formula  space group  theory  modulus of rigidity [GPa]  Young's modulus of elasticity [GPa]  experiment
low-temperature germanium disulfide  Fdd2  r2SCAN+rVV10  15  36  GeS2 (amorphous): shear modulus = 6.06 GPa (glass, listed for glass transition range), Young's modulus = 20 GPa
MgNiMn3O8  R-3m  r2SCAN+U  74  184  -